[r2SCAN] Si(111) with mixed As/CH3/Sb termination (1/3 ML each) under +1.4% strain: ionisation energy = 4.64 eV, E_vac − E_CBM = 3.98 eV
[r2SCAN with spin-orbit coupling] Na2RaSrAs2 in P4/nmm: spin splitting at the top of the valence band with the r2SCAN meta-GGA = 0.000 meV, α_R (VBM, r2SCAN) = 0.00 eV Å, spin splitting at the bottom of the conduction band with the r2SCAN meta-GGA = 0.000 meV, α_R (CBM, r2SCAN) = 0.00 eV Å, valley splitting at the valence band maximum (r2SCAN) = 0.000 meV